DFT results

formula  symmetry  case  functional  remark  result  lab value
SnAt2  P63mc, hexagonal  2D form, 1-layer  rVV10  -  CBM depth below vacuum 4.1 eV  -
HgCdMgTe3(010) surface  Cm, monoclinic  thickness t = 9.2 Å  HSEsol  -  CBM depth below vacuum 3.7 eV  -
MgLa2YN  P4/mmm  neutral La vacancy, 30-atom cell  DFT (r2SCAN)  -  near-Fermi-level density of states (DOS, window half-width ≈ 0.4 eV) 0.746 states/eV per atom  -
AlHg2CuTe4  Pmn21, orthorhombic  point defect As_Te (site 1 of 3), 6.25% As-doped  DFT-LDA  -  calculated energy gap between occupied and unoccupied states 0.000 eV  -
OsO2Cl2  I4/mmm, tetragonal  2D form, 2-layer slab  HSE06+D3(BJ)  doubtful  net spin moment 0.2 μ_B/atom  -
CaBSi  P-6m2, hexagonal  -  rev-vdW-DF2  -  near-Fermi-level density of states (DOS, window half-width ≈ 0.4 eV) 0.316 states/eV per atom  -
La4MgCaSe3S3  P2/m, monoclinic  -  MS-PBEl  -  near-Fermi-level density of states (DOS, window half-width ≈ 0.4 eV) 0.353 states/eV per atom; mixing energy relative to CaMgLa4S6 and CaMgLa4Se6 in the P2/m structure 23.28 meV atom⁻¹  -
cubic perovskite FeBaO3  -  -  DFT (PBEsol)  -  near-Fermi-level density of states (DOS, window half-width ≈ 0.4 eV) 0.252 states/eV per atom; spin polarization near the Fermi level -23.15 %; max. atomic spin moment m_s 2.778 Bohr magnetons  -
PbO2  C2/m  (100) surface, 7.8 Å film  TM  -  CBM depth below vacuum 6.9 eV  -
In2Ta3Se6(10-11) surface  R32, rhombohedral  thickness t = 10.1 Å  DFT (PBEsol)  -  near-Fermi-level density of states (DOS, window half-width ≈ 0.2 eV) 0.401 states/eV per atom  -
Co5IrSc6  C2/m, monoclinic  -  BEEF-vdW  -  near-Fermi-level density of states (DOS, window half-width ≈ 0.4 eV) 0.468 states/eV per atom; spin polarization near the Fermi level 15.53 %  -
YSO  Cmce, orthorhombic  -  MACE-MPA-0 (machine-learned potential)  without LO-TO splitting  maximum zone-center phonon frequency (no LO-TO splitting) 513 1/cm  -
Pd3Mo(10-10) surface  R-3m, rhombohedral  thickness t = 7.9 Å  HISS  doubtful: it includes the strain energy of another functional's geometry  γ_surf 1.9 J m⁻²  -
CuPtCo(110) surface  P4mm, tetragonal  thickness t = 5.7 Å  WC  -  work function Φ 5.1 eV  -
epsilon-SnCu3(001) surface  Pmmn, orthorhombic  thickness t = 9.6 Å  hybrid DFT (HSE06)  -  calculated energy band gap 0.0 eV  bulk SnCu3 (phase not stated): band gap 0 eV (a metal, no gap)
MgScCu2  Fm-3m  (110) surface, 8.9 Å film  TM  -  near-Fermi-level density of states (DOS, window half-width ≈ 0.2 eV) 0.760 states/eV per atom  -
ScPtAgZn  -  (110) film, about 9 Å thick  BLYP  doubtful  near-Fermi-level density of states (DOS, window half-width ≈ 0.2 eV) 0.513 states/eV per atom  -
V2TaN(010) surface  C2/m, monoclinic  thickness t = 6.5 Å  PET-OMat-S (machine-learned potential)  -  γ_surf 2.2 J m⁻²  -
RbKBi2O4  C2  (100) surface, 9.8 Å film  HISS+SOC  doubtful: it includes the strain energy of another functional's geometry  γ_surf 0.4 J m⁻²  -
Cd3Ag3Mg2  P-6m2, hexagonal  point defect Ga_Cd, 1 of 9 replaced  DFT (PBEsol)  -  near-Fermi-level density of states (DOS, window half-width ≈ 0.4 eV) 0.277 states/eV per atom  -
Cu5In  Cmmm  (100) surface, 7.6 Å film  DFT (PBEsol)  -  γ_surf 1.5 J m⁻²  -
Al6NbTi5(001) surface  Immm, orthorhombic  thickness t = 17.8 Å  r2SCAN+SOC  -  near-Fermi-level density of states (DOS, window half-width ≈ 0.2 eV) 0.735 states/eV per atom  -
Pt3Ni7  C2/m  -  PET-OMat-S (machine-learned potential)  -  bulk modulus 212 GPa  -
ordered Hf0.25Zr0.75S1.5Se0.5  Cm, monoclinic  -  r2SCAN+D3(BJ)  -  lattice parameter along the a axis 24.67 Å; unit-cell edge length b 3.689 Å; lattice parameter c 6.384 Å; conventional-cell β 104.9 °  -
Fe2SrPAs  I4mm, tetragonal  neutral point defect V_Fe, supercell size: 25 atoms  PBEsol+DMFT  -  largest long-lived d-shell local moment in the paramagnetic state 0.407 Bohr magnetons; max. d-shell μ_inst 1.761 Bohr magnetons  -
AgLa5Te8  I-4, tetragonal  -  hybrid DFT (HSE06)  -  calculated largest spacing between adjacent energy levels near the Fermi level 1.611 eV; calculated energy gap between occupied and unoccupied states 1.611 eV  -
Ni2Co2TaZr  Imm2, orthorhombic  -  DFT (r2SCAN)  -  mixing energy relative to ZrTaCo4 and ZrTaNi4 in the F-43m structure 19.63 meV atom⁻¹  -
ordered CdS0.2Te0.8  Cm, monoclinic  point defect Se_Te (site 4 of 4), 1 of 12 replaced  hybrid DFT (HSE06)  doubtful: it includes the strain energy of another functional's geometry  energy of substitution -0.3 eV  -
Sr2Cu4ZnSi3  C222  Ga substituting for Si (4-fold site), 1 in 9  DFT (PBEsol)  -  near-Fermi-level density of states (DOS, window half-width ≈ 0.4 eV) 0.412 states/eV per atom  -
Mo3S3SeTe2  Cm, monoclinic  -  HSE06+D3  -  lattice parameter along the a axis 5.655 Å; unit-cell edge length b 9.783 Å; lattice parameter c 6.893 Å; ρ_calc 6.450 g/cm³; nearest-neighbor distance averaged over all atoms 2.465 Å; conventional-cell β 104.1 °  -
ordered Ga0.5Al0.5N  P4/nmm, tetragonal  neutral point defect V_Al, vs. pure elements, 32 atoms/cell  SCAN+rVV10  -  defect formation enthalpy ΔH_f 7.7 eV  -
Co8MoNb3  P3m1, trigonal  -  PET-OMat-S (machine-learned potential)  -  elastic constant C44 75.99 GPa; Voigt-Reuss-Hill Poisson ratio ν_VRH 0.293  -